Calculations on Hf$_{2}$Ni$_{2}$BiSb (space group C2/m) with r2SCAN+D3(BJ) yield a mean distance from Bi to its nearest neighbour of 2.724 Å and a mean distance from Sb to its nearest neighbour of 2.577 Å.